PbFCl-type FNdS was studied in revM06, where its net magnetization equals 1.00 μ_B/atom.
Within SevenNet-l3i5 (machine-learned potential), LiScO2 (R-3m) (remark: doubtful: the cell is unstable against strain in DFT) is found to have a single-crystal elastic constant C11 of 209.3 GPa, a single-crystal elastic constant C12 of 65.69 GPa, a single-crystal elastic constant C13 of 30.08 GPa, a single-crystal elastic constant C33 of 263.0 GPa and a single-crystal elastic constant C44 of -18.58 GPa.
Within EAM (force field), Fe3Ta2Zr (P4/mmm) is found to have a lowest optical phonon frequency at Γ (imaginary shown as negative) of 81.49 cm^-1.
Within vdW-DF-cx, GeHKO2 (Cmcm) (remark: without LO-TO splitting) is found to have a highest Γ-point phonon frequency of 2039 cm^-1.
CdHg3Mg4S2Se6 (Cm) was studied in GW (G0W0@r²SCAN), where its computed energy band gap equals 1.10 eV.
Ta2Rh2In (I4/mmm) was studied in MACE-MPA-0 (machine-learned potential), where its polycrystalline shear modulus in the Voigt-Reuss-Hill approximation equals 44.13 GPa, its modulus of elasticity (Hill average) equals 119.0 GPa, its single-crystal elastic constant C11 equals 217.4 GPa, its single-crystal elastic constant C12 equals 129.5 GPa, its single-crystal elastic constant C13 equals 97.97 GPa and its single-crystal elastic constant C33 equals 140.3 GPa.
Within PET-OMat-S (machine-learned potential), AgIn6Ni4Pd (P2/m) is found to have a cell volume per atom of 19.1 Å^3/atom.
CCl3F (Pnma) (pressurized to 6 GPa) was studied in PET-MAD-S 1.6+D3(BJ) (machine-learned potential), where its cell volume per atom equals 17.1 Å^3/atom.